First-principles data

With r2SCAN+rVV10, we obtain for RbKNa$_2$Te$_2$ (P4mm) a formation energy from the elements of -1.20 eV/atom.

With r2SCAN, we obtain for Sc6Fe2Rh (Immm) a largest sphere-integrated spin magnetisation of 2.27 μ_B.